DFT results

Crystal, Space group, Theory, Remark, Result, measured
orthorhombic Ti2LiO4, #74, r2SCAN+U, -, ΔH_f -3.07 eV atom⁻¹, -
chalcopyrite copper indium telluride, -, r2SCAN with spin-orbit coupling, -, "proportion of conduction band edge spin polarization along one axis, r2SCAN meta-GGA 50 %; overall uniaxial spin fraction at the conduction band minimum in r²SCAN 50 %; r2SCAN VBM valley splitting 0.000 meV", -
monoclinic ReNaO3, #14, r2SCAN, the magnetic order is undecided, total magnetic moment per atom 0.10 μB per atom, -
La3Co2N4, I4/mmm, r2SCAN, -, theoretical density 6.56 g cm⁻³; energy relative to competing phases 173 meV/atom; E_coh 5.36 eV atom⁻¹; DOS at the Fermi level 0.38 per eV per atom, -
tetragonal TaRuK2O6, #123, r2SCAN, -, theoretical density 6.20 g cm⁻³; E_coh 5.45 eV atom⁻¹, -
orthorhombic V3Li2F8, #22, r2SCAN+rVV10, -, maximum atomic magnetic moment μ_max 2.22 μB; saturation magnetisation μ_0M_s 0.00 T; E(lowest non-FM order) − E(FM) -94 meV per magnetic atom, -
orthorhombic germanium monosulfide, #63, PBE, -, theoretical density 4.08 g cm⁻³; energy relative to competing phases 46 meV/atom; E_coh 3.62 eV atom⁻¹, "GeS (Pnma): cohesive energy 715 kJ/mol, or 3.71 eV per atom (heats of formation); GeS (amorphous): density 3.31 g/cm³"
tetragonal Rh2USi2, #139, r2SCAN, -, total magnetic moment per atom 0.00 μB per atom, -